First-principles data

Bi3B5O12 (Pnma, No. 62), bismuth vacancy, Wyckoff 4c, x = 0.04, y = 0.25, z = 0.19 | r2SCAN+rVV10 with HSE06 band edges | unpaired electron number in the q = +1 state 0.00 | unpaired electron number in the q = 0 state 1 | unpaired electron number in the q = -1 state 0.00 | unpaired electron number in the q = -2 state 1 | unpaired electron number in the q = -3 state 0.00
AgCuGa2Te2Se2 (C2, No. 5), selenium vacancy | r2SCAN+rVV10 with HSE06 band edges | unpaired electron number in the q = 0 state 0.00 | unpaired electron number in the q = -1 state 1 | unpaired electron number in the q = -2 state 0.00
Ba4AgAuO6 (Cmcm, No. 63), oxygen vacancy, 8f site, fractional coordinates 0, 0.27, 0.61 | r2SCAN with HSE06 band edges (remark: further charges may be stable) | unpaired electron number in the q = +1 state 1 | unpaired electron number in the q = 0 state 0.00
SrAgAsO4 (Cmcm, No. 63), antisite silver on the strontium sublattice | r2SCAN with HSE06 band edges (remark: further charges may be stable) | unpaired electron number in the q = 0 state 1 | unpaired electron number in the q = -1 state 0.00